{"formula": "bare Mo(110)", "case": "bis(tert-butylimido)bis(dimethylamido)molybdenum adsorbed on a full inhibitor layer of acetylacetone (enol) (bound by Hacac → C5H7O2* + ½ H2; 3.3 per nm²), less one molecule per cell,, 1.54 nm² cell", "xc": "rev-vdW-DF2//r²SCAN+rVV10", "remark": "not checked against measurements", "adsorption energy for molecular (undissociated) adsorption, negative if favorable [eV]": -0.78}
{"formula": "methylated amorphous SiO₂ with 2.8 Si-CH₃/nm² and 1.4 OH/nm² (model of SiOCH)", "case": "tris(acetylacetonato)ruthenium adsorbed on a full inhibitor layer of (dimethylamino)trimethylsilane (bound by SiMe3(NMe2) + H* → SiC3H9* + C2H7N; 0.7 per nm²), 1.45 nm² periodic slab model", "xc": "rev-vdW-DF2//r²SCAN+rVV10", "remark": "not checked against measurements; crowded by its periodic images; one patch of a glass that a learned potential made; the slab may have a lower form", "adsorption energy for molecular (undissociated) adsorption, negative if favorable [eV]": -1.03}
{"formula": "a-Si₃N₄ slab terminated by NH₂ (4.3 nm⁻²) and NH (4.3 nm⁻²)", "case": "Mo(CO)6 adsorbed on a full inhibitor layer of 1,2,4-triazole (bound by triazole + NH2* → C2H2N3* + NH3; 3.4 per nm²), less one molecule per cell,, 1.16 nm² periodic slab model", "xc": "ωB97M-V//r²SCAN+rVV10", "remark": "not checked against measurements; one patch of a glass that a learned potential made; the slab has a lower form", "adsorption energy for molecular (undissociated) adsorption, negative if favorable [eV]": -0.79}
{"formula": "amorphous HfO2 with 6.7 OH per nm²", "case": "tricarbonyl(trimethylenemethane)ruthenium adsorbed, 1.19 nm² cell", "xc": "optB88-vdW//r²SCAN+rVV10", "remark": "not checked against measurements; one patch of a glass that a learned potential made", "adsorption energy for molecular (undissociated) adsorption, negative if favorable [eV]": -0.95}
{"formula": "hydroxylated m-ZrO₂(-111) with 4.5 bridging OH/nm²", "case": "MoO2Cl2 adsorbed on a full inhibitor layer of bis(dimethylamino)dimethylsilane (bound by SiMe2(NMe2)2 + H* → SiC4H12N* + C2H7N; 2.3 per nm²), less one molecule per cell,, 1.33 nm² periodic slab model", "xc": "r²SCAN+rVV10", "remark": "not checked against measurements", "adsorption energy for molecular (undissociated) adsorption, negative if favorable [eV]": -2.82}
{"formula": "amorphous Al₂O₃ surface bearing 7.2 OH groups per nm²", "case": "WCl5 adsorbed on a full inhibitor layer of acetylacetone (enol) (bound by Hacac + OH* → C5H7O2* + H2O; 3.6 per nm²), 1.11 nm² periodic slab model", "xc": "rev-vdW-DF2//r²SCAN+rVV10", "remark": "not checked against measurements; one patch of a glass that a learned potential made; the slab has a lower form", "adsorption energy for molecular (undissociated) adsorption, negative if favorable [eV]": -0.67}
{"formula": "clean (0001) surface of ruthenium", "case": "HfI4 adsorbed on a full inhibitor layer of butanethiol (bound by BuSH → C4H9S* + ½ H2; 5.7 per nm²), 1.57 nm² periodic slab model", "xc": "rev-vdW-DF2//r²SCAN+rVV10", "remark": "not checked against measurements", "adsorption energy for molecular (undissociated) adsorption, negative if favorable [eV]": -0.40}
{"formula": "TiN (100), bare", "case": "tricarbonyl(2,3-dimethylbutadiene)ruthenium adsorbed on a full inhibitor layer of aniline (bound by aniline → C6H6N* + ½ H2; 4.5 per nm²), 1.78 nm² periodic slab model", "xc": "rev-vdW-DF2//r²SCAN+rVV10", "remark": "not checked against measurements; its electronic state is in doubt", "adsorption energy for molecular (undissociated) adsorption, negative if favorable [eV]": -0.37}
{"formula": "H–Si(110) (every top-layer Si singly H-terminated)", "case": "SiHCl3 adsorbed, 1.25 nm² periodic slab model", "xc": "ωB97M-V//r²SCAN+rVV10", "remark": "not checked against measurements", "adsorption energy for molecular (undissociated) adsorption, negative if favorable [eV]": -0.36}
{"formula": "clean (110) surface of tungsten", "case": "Mo(CO)6 adsorbed on a full inhibitor layer of benzenethiol (bound by PhSH → C6H5* + S* + ½ H2; 2.0 per nm²), 1.48 nm² periodic slab model", "xc": "optB88-vdW//r²SCAN+rVV10", "remark": "not checked against measurements", "adsorption energy for molecular (undissociated) adsorption, negative if favorable [eV]": -0.64}
{"formula": "amorphous Ta₂O₅ surface bearing 4.7 OH groups per nm²", "case": "(dimethylamino)trimethylsilane adsorbed, 1.27 nm² periodic slab model", "xc": "ωB97M-V//r²SCAN+rVV10", "remark": "not checked against measurements; one patch of a glass that a learned potential made; the slab has a lower form", "adsorption energy for molecular (undissociated) adsorption, negative if favorable [eV]": -1.49}
{"formula": "bare C54-phase TiSi₂(001)", "case": "tetrakis(dimethylamido)hafnium adsorbed on a full inhibitor layer of pyridine (bound by pyridine → C5H4N* + H*; 3.8 per nm²), 1.57 nm² periodic slab model", "xc": "rev-vdW-DF2//r²SCAN+rVV10", "remark": "not checked against measurements; the slab has a lower form", "adsorption energy for molecular (undissociated) adsorption, negative if favorable [eV]": -0.60}